α-cristobalite SiO2(101) surface with 4.9 single silanol groups per nm², band of the C-C stretch of CH2 bonded to C and N (2 modes per cell) at the reacting site after the step O-H* + SiMe3(NC4H8) → O-SiMe2(NC4H8)* + CH4, cell area 1.6 nm² by PBEsol (remark: not checked against measurements; the product may have lower forms; rough, from few k-points) → infrared intensity per cell, sum of the two in-plane polarizations 120 km/mol